{"formula": "amorphous indium gallium zinc oxide with an atomic ratio of In:Ga:Zn = 3:1:1", "case": "In atom (with a share of the trapped electrons; neighbours O at 2.14, 2.27, 2.28, 2.37 and 2.38 Å; nearest metal Zn at 2.76 Å; 1.83 Å from the defect) at an O vacancy (charge 0; the missing O was bonded to 2 In and 2 Zn; nearest metals Zn at 1.6 Å, Zn at 1.8 Å, In at 1.8 Å, In at 2.5 Å and Zn at 3.7 Å)", "xc": "DFT-r2SCAN", "remark": "not checked against measurements; a learned potential made the glass; with the core hole its sign may differ", "In 1s binding energy shift in the initial-state approximation, relative to the In mean in the pristine film [eV]": 0.47, "initial-state In 1s core-level binding energy shift relative to the same atom in the defect-free structure [eV]": 0.31}
{"formula": "reaction Sc(Me-amd)2* → Sc(CH3NC(CH3)NCH2)(Me-amd)* + H* on Sc/Si-terminated ScSi(010) (axes c < a < b)", "case": "Me-amd: N,N'-dimethylacetamidinate", "xc": "rev-vdW-DF2", "remark": "this method missed its lab check", "activation barrier relative to the adsorbed reactant [eV]": 0.97}
{"formula": "rutile TiO2", "case": "osmium-for-titanium substitution, charge +1, spin 3/2, about D2h symmetry, nucleus: O with 1 Os at 1.94 Å and 2 Ti at 2.00 to 2.01 Å, 1.94 Å from the atom with the most spin, mean of 4 alike", "xc": "DFT-HSE06", "p contribution to the site's PAW-sphere spin magnetisation [electrons]": 0.098}
{"formula": "free-standing (-111) slab of monoclinic (P21/c) HfO2 with 6 cation layers", "case": "2 H2O on each face, 2 Y_Hf + 1 V_O per 44 Å² cell, dopants in the surface cation layer", "xc": "r2SCAN+rVV10", "remark": "this method missed its lab check; includes a lasting rearrangement of the host", "E_seg (vs. film center, negative = favorable) [eV per Y]": -0.987}